Simulation summary

With r2SCAN+rVV10, we obtain for the reaction Mn* + 2 Cl* + 2 HNMe2(g) → Mn vacancy + Mn(NMe2)2(g) + 2 HCl(g) at a top Mn atom (originally bonded to 5 Cl) on (10$\bar{1}$4) facet of MnCl$_2$ (1.58 nm² supercell) (remark: this method missed its lab check on which materials etch) an energy of the overall reaction per atom removed of 5.54 eV.
With HSE06 on r2SCAN geometries, we obtain for a Ga atom (bonded to 5 O; 3.45 Å from the defect) at interstitial H (charge -1; as H on metal; nearest metals In at 1.8 Å, In at 2.1 Å, Ga at 2.7 Å, In at 3.2 Å and Ga at 3.4 Å) in a-InGaO (In:Ga = 1:1) (remark: such values missed their lab check; a learned potential made the glass; usually not the lowest form at this charge; includes a lasting rearrangement of the glass) a ⁷¹Ga quadrupolar coupling constant C_Q of -13.7 MHz.